First-principles data

[WC] MgCd₅S₄TeSe (Cm, no. 8) (remark: doubtful): hole effective mass (harmonic mean over directions) = 0.372 m0
[DFT (r2SCAN)] MgSiO₃ (R32, no. 155): hole effective mass (harmonic mean over directions) = 2.783 m0
[optPBE-vdW] Al2GeTe (I-42d): hole effective mass (harmonic mean over directions) = 0.191 m0, Hill-averaged shear modulus GH = 28.65 GPa, Young's modulus (Voigt–Reuss–Hill average) = 71.77 GPa, elastic constant C11 = 74.26 GPa, elastic constant C12 = 35.49 GPa
[DFT (r2SCAN)] ordered Cs₀.₅Rb₀.₅NaS (P4mm, no. 99): hole effective mass (harmonic mean over directions) = 1.375 m0
[mBEEF] Ba₄HfSnO₈ (Cmmm, no. 65): hole effective mass (harmonic mean over directions) = 2.089 m0
[TASK] Sr3Y2O6 (I4/mmm): hole effective mass (harmonic mean over directions) = 1.455 m0
[DFT-PBEsol] BaCdH2O2At2 (Cm): hole effective mass (harmonic mean over directions) = 1.069 m0, Hill-averaged shear modulus GH = 6.68 GPa, Young's modulus (Voigt–Reuss–Hill average) = 18.12 GPa, VRH Poisson's ratio = 0.357, longitudinal sound speed in the polycrystalline material = 2.239 km s⁻¹
[DFT (r2SCAN)] InMgF3 (Pm-3m): hole effective mass (harmonic mean over directions) = 1.407 m0